{"formula": "HfO2", "sg": "Pca21", "case": "Ta on Hf's site next to Y on Hf's site, charge -1, spin 1/2, about C1 symmetry", "xc": "HSE06", "remark": "the electron may be partly the host's own", "total spin population on the Hf atoms [electrons]": 0.06, "total spin population on the O atoms [electrons]": 0.23, "total spin population on the Ta atoms [electrons]": 0.71, "total spin population on the Y atoms [electrons]": 0.00}